DFT results

* hcp Mg [P6₃/mmc]: DFT (r2SCAN) interband imaginary permittivity ε″ at 0.5 eV 9.0, interband imaginary permittivity ε″ at 0.75 eV 99, interband imaginary permittivity ε″ at 1 eV 125, interband imaginary permittivity ε″ at 1.25 eV 41, interband imaginary permittivity ε″ at 1.5 eV 20, interband imaginary permittivity ε″ at 2 eV 6.9